Computed values

* Bi3InTe6 (space group Cmc21): r2SCAN+rVV10 electron effective mass 0.19 electron masses